DFT results

[PBEsol ΔSCF on r²SCAN+rVV10 geometries] Ru(0001), with a quarter layer of O in hcp hollows (2×2), C atom (bonded to H and 2 C; one of 5 alike) of intact adsorbed PhSH, coverage 0.99 per nm² (remark: its lab check passed, but had no case like this; at best metastable, as a reacted form is lower): C 1s core-level binding energy (CLBE, Fermi-level reference, aligned to one measured peak) = 284.36 eV
[r2SCAN] melt-quenched amorphous InGaZnO₄ (quench rate 3 K/ps), O atom (bonded to 2 Ga and 1 Zn at 1.84 to 1.94 Å), undefected host, quenched structure no. 2 (remark: such values missed their lab check; a learned potential made the glass; the sign means little, as η is near 1): ¹⁷O quadrupole coupling constant (C_Q) = 4.71 MHz, asymmetry parameter of the nuclear quadrupole interaction = 0.97
[r²SCAN+rVV10] Zr(NMe2)4 adsorbed on dried amorphous SiO2, with strained, exposed Si and 1.4 free OH per nm², coverage 0.69 × 10¹⁴ cm⁻², molecular state (remark: one small patch, and a learned potential made the glass; the surface is metastable, as it has a lower form): Bader net charge on the adsorbed molecule or its fragments = 0.01 e, vacuum energy level shift on adsorption = -1.68 eV
[DD-PBE0 on HSE06 geometries] beta-Si3N4 (P63/m), Si on N's site next to a vacancy of N, charge -3, spin 1/2, on the N site with 3 Si at a mean 1.74 Å and the N site with 3 Si at a mean 1.74 Å, about C1 symmetry, nucleus: N with 3 Si at 1.71 to 1.86 Å, 1.86 Å from the atom with the most spin: isotropic hyperfine parameter A_iso of ¹⁴N = 51.9 MHz, nitrogen-14 anisotropic hyperfine parameter (A∥ − a)/2 = 2.42 MHz, ¹⁴N nuclear quadrupole coupling constant = -2.19 MHz, spin density integrated over the atom's Voronoi cell = 0.072 electrons